{"compound": "underdense amorphous InGaZnO4 of density 5.53 g/cm³", "system": "O atom (bonded to 1 In, 1 Ga and 1 Zn; 2.38 Å from the defect) at interstitial H (charge +1; as a hydroxyl; nearest metals Ga at 2.3 Å, Zn at 2.6 Å, Zn at 2.9 Å, Zn at 3.6 Å and Zn at 3.6 Å)", "method": "HSE06 on r²SCAN geometries", "remark": "such values missed their lab check; a learned potential made the glass; includes a lasting rearrangement of the glass", "quadrupole coupling C_Q of ¹⁷O [MHz]": 5.48}
{"compound": "amorphous InGaZnO_x (In/Ga/Zn molar ratio 2/2/1)", "system": "O atom (bonded to 1 In, 2 Ga and 1 Zn; 2.68 Å from the defect) at interstitial H (charge -1; as a hydroxyl; nearest metals Ga at 2.7 Å, Zn at 2.7 Å, In at 2.9 Å, In at 2.9 Å and In at 3.1 Å)", "method": "DFT-r2SCAN", "remark": "such values missed their lab check; a learned potential made the glass; metals trap two of the electrons, and in HSE06 such forms are almost never as stable as charge +1", "quadrupole coupling C_Q of ¹⁷O [MHz]": 2.35, "field-gradient asymmetry η": 0.59}
{"compound": "amorphous InGaZnO_x (In/Ga/Zn molar ratio 10/1/1)", "system": "O atom (bonded to 3 In and 1 Zn at 2.05 to 2.22 Å), quenched sample no. 2, free of defects", "method": "DFT-r2SCAN", "remark": "such values missed their lab check; a learned potential made the glass", "quadrupole coupling C_Q of ¹⁷O [MHz]": -2.36, "field-gradient asymmetry η": 0.87}
{"compound": "amorphous In-Ga-Zn oxide (In:Ga:Zn = 1:3:2)", "system": "O atom (bonded to 2 In and 1 Zn at 1.99 to 2.09 Å), defect-free, quenched sample 2", "method": "HSE06 on r²SCAN geometries", "remark": "such values missed their lab check; a learned potential made the glass", "quadrupole coupling C_Q of ¹⁷O [MHz]": 6.27}
{"compound": "amorphous InGaZnO_x (In/Ga/Zn molar ratio 4/1/1)", "system": "O atom (bonded to 3 In and 1 Zn; 3.67 Å from the defect) at an O vacancy (charge +2; the missing O was bonded to 2 In, 1 Ga and 1 Zn; nearest metals Ga at 2.3 Å, In at 2.3 Å, In at 2.5 Å, Zn at 2.7 Å and In at 3.6 Å)", "method": "HSE06 on r²SCAN geometries", "remark": "such values missed their lab check; a learned potential made the glass; includes a lasting rearrangement of the glass", "quadrupole coupling C_Q of ¹⁷O [MHz]": -1.71}
{"compound": "amorphous InGaZnO_x (In/Ga/Zn molar ratio 4/2/3)", "system": "O atom (bonded to 1 In and 2 Ga; 3.27 Å from the defect) at an O vacancy (charge 0; the missing O was bonded to 1 In, 1 Ga and 1 Zn; nearest metals Ga at 1.5 Å, Zn at 1.6 Å, In at 2.1 Å, In at 3.2 Å and In at 3.4 Å)", "method": "DFT-r2SCAN", "remark": "such values missed their lab check; a learned potential made the glass", "quadrupole coupling C_Q of ¹⁷O [MHz]": -4.92, "field-gradient asymmetry η": 0.72}
{"compound": "amorphous InGaZnO_x (In/Ga/Zn molar ratio 1/1/2)", "system": "O atom (bonded to 2 In and 2 Zn; 3.68 Å from the defect) at interstitial H (charge +1; as a hydroxyl; nearest metals Zn at 2.3 Å, In at 2.6 Å, In at 2.8 Å, Ga at 2.8 Å and Zn at 3.3 Å)", "method": "LAK on r²SCAN geometries", "remark": "such values missed their lab check; a learned potential made the glass", "quadrupole coupling C_Q of ¹⁷O [MHz]": -2.16}
{"compound": "amorphous InGaZnO_x (In/Ga/Zn molar ratio 5/1/6)", "system": "O atom (bonded to 1 In and 2 Zn; to 2 In and 2 Zn without the defect; 2.61 Å from the defect) at an O vacancy holding one H (charge -1; as H on metal; the missing O was bonded to 4 In; nearest metals In at 1.7 Å, In at 2.2 Å, In at 2.3 Å, In at 2.6 Å and In at 3.7 Å)", "method": "HSE06 on r²SCAN geometries", "remark": "such values missed their lab check; a learned potential made the glass; it may ionize in a larger cell; metals trap two of the electrons, and in HSE06 such forms are almost never as stable as charge +1", "quadrupole coupling C_Q of ¹⁷O [MHz]": 4.88}
{"compound": "a-InZnO (In:Zn = 1:5)", "system": "O atom (bonded to 1 In and 3 Zn at 1.95 to 2.19 Å), quenched sample no. 2, free of defects", "method": "r²SCAN with semicore states", "remark": "such values missed their lab check; a learned potential made the glass", "quadrupole coupling C_Q of ¹⁷O [MHz]": -2.48}
{"compound": "amorphous InGaZnO_x (In/Ga/Zn molar ratio 3/1/2)", "system": "O atom (bonded to 1 In and 2 Zn at 1.89 to 2.04 Å), quenched sample no. 1, free of defects", "method": "LAK on r²SCAN geometries", "remark": "such values missed their lab check; a learned potential made the glass", "quadrupole coupling C_Q of ¹⁷O [MHz]": 3.92}
{"compound": "amorphous InGaZnO_x (In/Ga/Zn molar ratio 3/1/1)", "system": "O atom (bonded to 2 In and 2 Ga; 3.76 Å from the defect) at an O vacancy holding one H (charge +1; as H on metal; the missing O was bonded to 1 In and 3 Zn; nearest metals In at 2.0 Å, Zn at 2.1 Å, Zn at 2.2 Å, Zn at 2.7 Å and Zn at 3.2 Å)", "method": "LAK on r²SCAN geometries", "remark": "such values missed their lab check; a learned potential made the glass", "quadrupole coupling C_Q of ¹⁷O [MHz]": 3.42}
{"compound": "a-InGaO (In:Ga = 1:1)", "system": "O atom (bonded to 3 In and 1 Ga at 1.93 to 2.55 Å), quenched sample no. 1, free of defects", "method": "DFT-r2SCAN", "remark": "such values missed their lab check; a learned potential made the glass", "quadrupole coupling C_Q of ¹⁷O [MHz]": 2.65, "field-gradient asymmetry η": 0.71}
{"compound": "amorphous In-Zn oxide (In:Zn = 1:1)", "system": "O atom (bonded to 2 In and 2 Zn at 1.93 to 2.15 Å), defect-free, quenched sample 3", "method": "HSE06 on r²SCAN geometries", "remark": "such values missed their lab check; a learned potential made the glass", "quadrupole coupling C_Q of ¹⁷O [MHz]": 2.94}
{"compound": "amorphous InGaZnO_x (In/Ga/Zn molar ratio 1/4/1)", "system": "O atom (bonded to 1 In, 1 Ga and 1 Zn; 3.22 Å from the defect) at an O vacancy (charge 0; the missing O was bonded to 3 Ga; nearest metals Ga at 1.6 Å, Ga at 1.7 Å, Ga at 2.4 Å, Ga at 2.8 Å and Ga at 3.2 Å)", "method": "HSE06 on r²SCAN geometries", "remark": "such values missed their lab check; a learned potential made the glass", "quadrupole coupling C_Q of ¹⁷O [MHz]": 5.48}
{"compound": "a-InGaO (In:Ga = 3:1)", "system": "O atom (bonded to 4 In at 2.12 to 2.24 Å), quenched sample no. 2, free of defects", "method": "r²SCAN with semicore states", "remark": "such values missed their lab check; a learned potential made the glass", "quadrupole coupling C_Q of ¹⁷O [MHz]": -2.31}
{"compound": "amorphous In-Ga oxide (In:Ga = 1:5)", "system": "O atom (bonded to 2 In and 1 Ga; to 2 In and 2 Ga without the defect; 2.89 Å from the defect) at interstitial H (charge +1; as a hydroxyl; nearest metals Ga at 2.4 Å, Ga at 2.5 Å, In at 2.7 Å, Ga at 2.8 Å and Ga at 3.0 Å)", "method": "HSE06 on r²SCAN geometries", "remark": "such values missed their lab check; a learned potential made the glass", "quadrupole coupling C_Q of ¹⁷O [MHz]": 4.19}
{"compound": "amorphous InGaZnO_x (In/Ga/Zn molar ratio 2/1/2)", "system": "O atom (bonded to 2 In and 2 Zn at 1.97 to 2.19 Å), quenched sample no. 1, free of defects", "method": "DFT-r2SCAN", "remark": "such values missed their lab check; a learned potential made the glass", "quadrupole coupling C_Q of ¹⁷O [MHz]": -2.09, "field-gradient asymmetry η": 0.10}
{"compound": "amorphous InGaZnO_x (In/Ga/Zn molar ratio 2/1/1)", "system": "O atom (bonded to 2 In and 2 Zn; 3.94 Å from the defect) at an O vacancy holding two H (charge +2; as one H on metal and a hydroxyl; the missing O was bonded to 3 In; nearest metals In at 1.9 Å, In at 2.1 Å, In at 2.3 Å, In at 3.1 Å and Ga at 3.3 Å)", "method": "HSE06 on r²SCAN geometries", "remark": "such values missed their lab check; a learned potential made the glass", "quadrupole coupling C_Q of ¹⁷O [MHz]": -2.28}
{"compound": "a-GaZnO (Ga:Zn = 5:1)", "system": "O atom (bonded to 2 Ga and 1 Zn; 2.63 Å from the defect) at an O vacancy holding one H (charge -1; as H on metal; the missing O was bonded to 3 Ga; nearest metals Ga at 1.6 Å, Ga at 1.8 Å, Ga at 2.1 Å, Ga at 3.4 Å and Ga at 3.4 Å)", "method": "LAK on r²SCAN geometries", "remark": "such values missed their lab check; a learned potential made the glass; metals trap two of the electrons, and in HSE06 such forms are almost never as stable as charge +1", "quadrupole coupling C_Q of ¹⁷O [MHz]": 3.90}
{"compound": "amorphous InGaZnO_x (In/Ga/Zn molar ratio 5/1/3)", "system": "O atom (bonded to 2 In, 1 Ga and 1 Zn at 1.90 to 2.30 Å), quenched sample no. 3, free of defects", "method": "HSE06 on r²SCAN geometries", "remark": "such values missed their lab check; a learned potential made the glass", "quadrupole coupling C_Q of ¹⁷O [MHz]": 2.11}
{"compound": "amorphous In-Ga-Zn oxide (In:Ga:Zn = 1:2:1)", "system": "O atom (bonded to 3 Ga; 3.09 Å from the defect) at an O vacancy holding one H (charge +1; as H on metal; the missing O was bonded to 1 In, 2 Ga and 1 Zn; nearest metals Ga at 1.8 Å, In at 2.0 Å, Ga at 2.5 Å, Zn at 2.6 Å and Ga at 3.7 Å)", "method": "LAK on r²SCAN geometries", "remark": "such values missed their lab check; a learned potential made the glass", "quadrupole coupling C_Q of ¹⁷O [MHz]": 5.02}
{"compound": "Ga2O3 with an amorphous structure", "system": "O atom (bonded to 3 Ga at 1.88 to 1.91 Å), quenched sample no. 2, free of defects", "method": "LAK on r²SCAN geometries", "remark": "such values missed their lab check; a learned potential made the glass", "quadrupole coupling C_Q of ¹⁷O [MHz]": 4.62}
{"compound": "amorphous InGaZnO_x (In/Ga/Zn molar ratio 1/1/4)", "system": "O atom (bonded to 2 In and 2 Zn at 2.02 to 2.30 Å), quenched sample no. 2, free of defects", "method": "DFT-r2SCAN", "remark": "such values missed their lab check; a learned potential made the glass; the sign means little, as η is near 1", "quadrupole coupling C_Q of ¹⁷O [MHz]": 3.19, "field-gradient asymmetry η": 0.97}
{"compound": "a-GaZnO (Ga:Zn = 1:5)", "system": "O atom (bonded to 1 Ga and 3 Zn; 3.38 Å from the defect) at an O vacancy (charge +2; the missing O was bonded to 1 Ga and 2 Zn; nearest metals Zn at 2.3 Å, Zn at 2.6 Å, Zn at 2.7 Å, Zn at 2.7 Å and Ga at 3.1 Å)", "method": "DFT-r2SCAN", "remark": "such values missed their lab check; a learned potential made the glass; includes a lasting rearrangement of the glass", "quadrupole coupling C_Q of ¹⁷O [MHz]": -3.31, "field-gradient asymmetry η": 0.25}